Simulation summary

Compound & System & Theory & Remark & Base-10 logarithm of an upper limit to the limiting high-pressure rate constant k∞ in cm³ molecule⁻¹ s⁻¹ at 100 °C & Base-10 logarithm of an upper limit to the limiting high-pressure rate constant k∞ in cm³ molecule⁻¹ s⁻¹ at 200 °C & Base-10 logarithm of an upper limit to the limiting high-pressure rate constant k∞ in cm³ molecule⁻¹ s⁻¹ at 300 °C & Base-10 logarithm of an upper limit to the limiting high-pressure rate constant k∞ in cm³ molecule⁻¹ s⁻¹ at 400 °C \\
\hline
TiHI3 + AlH3 → TiH2I2 + AlH2I (gas-phase ligand exchange) & - & collision-limit rate theory on r²SCAN-D4//ωB97X-D3(BJ) & not checked against measurements; no saddle was found, and the real rate may be far lower; the pair may be trapped as a complex & -14.8 & -13.2 & -12.2 & -11.5 \\
Hf(CH3)2I2 + Al(CH3)3 → Hf(CH3)3I + Al(CH3)2I (gas-phase ligand exchange) & - & collision-limit rate theory on PBE0-D3(BJ)//ωB97X-D3(BJ) & not checked against measurements; no saddle was found, and the real rate may be far lower & -12.8 & -11.9 & -11.3 & -10.9 \\
HfI4 + Ga(CH3)3 → Hf(CH3)I3 + Ga(CH3)2I (gas-phase ligand exchange) & - & collision-limit rate theory on r²SCAN-D4//ωB97X-D3(BJ) & not checked against measurements; no saddle was found, and the real rate may be far lower & -10.2 & -9.9 & -9.7 & -9.6 \\
the gas-phase protolysis ZrH2Cl2 + H2 → ZrH3Cl + HCl & - & collision-limit rate theory on PW6B95-D3(BJ)//ωB97X-D3(BJ) & the same calculation in ωB97M-V missed its lab check on rates; no saddle was found, and the real rate may be far lower & -37.8 & -31.6 & -27.5 & -24.6 \\
insertion channel of the gas-phase GeH2 + TaBr5 reaction leading to Ta(GeH2Br)Br4 & - & collision theory for hard spheres 5 Å across & not checked against measurements; no saddle was found, and the real rate may be far lower; may be far slower at low pressure & -9.6 & -9.5 & -9.5 & -9.4 \\
homogeneous gas-phase protolytic reaction between GaF3 and H2O2 producing Ga(OOH)F2 and HF & - & collision-limit rate theory on r²SCAN-D4//ωB97X-D3(BJ) & the same calculation in ωB97M-V missed its lab check on rates; no saddle was found, and the real rate may be far lower & -12.6 & -11.9 & -11.5 & -11.1 \\
HfH3I + BH3 → HfH4 + BH2I (gas-phase ligand exchange) & - & collision-limit rate theory on CCSD(T)//ωB97X-D3(BJ) & not checked against measurements; no saddle was found, and the real rate may be far lower; the pair may be trapped as a complex & -28.4 & -24.4 & -21.8 & -20.0 \\
HfF4 + Ga(CH3)3 → Hf(CH3)F3 + Ga(CH3)2F (gas-phase ligand exchange) & - & collision-limit rate theory on PW6B95-D3(BJ)//ωB97X-D3(BJ) & not checked against measurements; no saddle was found, and the real rate may be far lower & -19.4 & -17.0 & -15.4 & -14.3 \\
the gas-phase protolysis RuHCl(CO)3 + H2 → RuH2(CO)3 + HCl & - & collision-limit rate theory on PW6B95-D3(BJ)//ωB97X-D3(BJ) & the same calculation in ωB97M-V missed its lab check on rates; no saddle was found, and the real rate may be far lower & -19.8 & -17.3 & -15.6 & -14.4 \\
gas-phase GeH4 activation by RhH(CO)3 through oxidative addition to yield RhH2(GeH3)(CO)3 & - & collision-limit rate theory on PW6B95-D3(BJ)//ωB97X-D3(BJ) & the same calculation in ωB97M-V missed its lab check on rates; no saddle was found, and the real rate may be far lower; may be far slower at low pressure & -9.5 & -9.6 & -9.8 & -10.2 \\
gas-phase protolysis Cu(iPr-amd) + CH3CH(CH3)OH → Cu(CH3CH(CH3)O) + HiPr-amd & HiPr-amd: N,N'-diisopropylacetamidine, iPr-amd: N,N'-diisopropylacetamidinate & collision-limit rate theory on PBE0-D3(BJ)//ωB97X-D3(BJ) & the same calculation in ωB97M-V missed its lab check on rates; no saddle was found, and the real rate may be far lower; the pair may be trapped as a complex & -16.2 & -14.7 & -13.7 & -13.0 \\
homogeneous gas-phase protolytic reaction between ScBr2I and HI producing ScBrI2 and HBr & - & collision-limit rate theory on CCSD(T)//ωB97X-D3(BJ) & the same calculation in ωB97M-V missed its lab check on rates; no saddle was found, and the real rate may be far lower & -11.2 & -10.8 & -10.6 & -10.4 \\